DFT results

compound & space group & case & functional & average O–Mo bond length over 3 bonds to the defect O [Å] & average F–Mo bond length over 2 bonds to the defect F [Å] & total spin magnetic moment [Bohr magnetons] \\
\hline
molybdenite (molybdenum disulphide) & P6$_{3}$/mmc & substitutional oxygen impurity at the sulfur site paired with a substitutional fluorine impurity at the sulfur site, 2H polytype, lattice fixed to experiment, defect charge -1, point group Cs & r2SCAN & 2.040 & 2.136 & 0 \\